When the homogeneous gas-phase protolytic reaction between Ti(OH)2Br2 and H2O producing Ti(OH)3Br and HBr is calculated with PW6B95-D3(BJ)//ωB97X-D3(BJ) (remark: the same calculation in ωB97M-V missed its lab check on activation energies), the activation enthalpy at 298 K (from separated reactants, singlet path) is 25.2 kJ/mol.

When the gas-phase protolysis Ir(CH2CHCHCH2)Cp + HCOOH → Ir(CH2CHCHCH2)(HCOO) + CpH is calculated with PW6B95-D3(BJ)//ωB97X-D3(BJ) (remark: the same calculation in ωB97M-V missed its lab check on activation energies), the activation enthalpy at 298 K (from separated reactants, singlet path) is 142.3 kJ/mol.